When the neutral point defect V(Al) (next to 6 Al, 3 Co, 3 Ir and 2 Pt) in Ir₂Co₂PtAl₅ (C2/m) (30-atom cell, μi = μi(pure element)) is calculated with PBEsol (remark: doubtful: it relaxed to a cell whose proportions differ from the given one's by over 8%), the defect formation energy is 2.7 eV. When the (100) surface of Zr2Rh2Au (P4/mbm) (7.3 Å film) is calculated with HSE06 (remark: doubtful: the cells may differ in a second way, such as a distortion that only some of them made, so their differences needn't come from the stated change), the WF is 3.8 eV. When the neutral point defect V(P) in La₆SnP₂Se₃ (P-1) (36-atom supercell) is calculated with PBEsol, the density of states within about 0.4 eV of the Fermi energy is 0.484 states/eV per atom. We ran HSE06 on the (11-20) surface of BaTlSb (P6₃mc) (film 9.7 angstroms in thickness) and found that its ionization potential (IP) is 3.6 eV. When Cs₂Al₂P₂S (C2/m) is calculated with r²SCAN+rVV10+SOC, the harmonic mean of the directional hole effective masses is 0.659 m0. When the (010) surface of VW₂Si₆ (Immm) (film 11.7 angstroms in thickness) is calculated with PET-OMat-S (machine-learned potential), the specific surface energy is 2.3 J m-2. We ran r2SCAN on CuRhSiS₄ (Imma) and found that its a is 6.839 angstrom, its unit-cell edge length b is 6.992 angstrom and its lattice parameter c is 9.654 angstrom. We ran r2SCAN on a neutral Ga interstitial in Zr4PtGa3 (Pmm2) (32-atom cell) and found that its density of states within about 0.4 eV of the Fermi energy is 0.604 states/eV per atom. When the point defect Lu(Y) in SrYIr₄ (F-43m) (1-in-4 replacement) is calculated with HSE06, the density of states within about 0.4 eV of the Fermi energy is 0.569 states/eV per atom. We ran PBEsol on K2NiBr5 (I4mm) and found that its maximum local spin moment is 0.651 μ_B. When the (10-11) surface of tungsten dinitride (P6₄22) (film 15.8 angstroms in thickness) is calculated with HISS, the electron affinity χ is 4.7 eV. We ran r²SCAN+rVV10 on the point defect Au(Ru) in RuIrCo (I4mm) (1-in-9 replacement) and found that its density of states within about 0.4 eV of the Fermi energy is 1.089 states/eV per atom, its spin polarization ratio near the Fermi energy is -11.44 %, its M_tot per cell is 18.44 μ_B and its maximum local spin moment is 1.876 μ_B. When the neutral point defect As(Ni) in SrNi₂As₂O₈ (R-3) (52-atom supercell) is calculated with DD-RSH-CAM (remark: doubtful: the moment doesn't fit the electron count, so bands are partly filled on this k-mesh), the calculated largest gap near EF is 4.578 eV, the calculated ε(lowest unoccupied) − ε(highest occupied) is 0.000 eV, the M_tot per cell is 14 μ_B and the maximum local spin moment is 1.853 μ_B. We ran GAM on Sr substituting for La in La2Zn3GaGe4 (C222) (1 in 6) (remark: doubtful: it includes the strain energy of another functional's geometry) and found that its ΔE_sub is 0.8 eV. When the (101) surface of La2Pd2Sn (P4/mbm) (12.2 Å film) is calculated with r2SCAN, the calculated electronic band gap is 0.0 eV. We ran HSE12s on the (010) surface of Zr₂TiC₂ (C2/m) (film 9.3 angstroms in thickness) and found that its WF is 3.6 eV.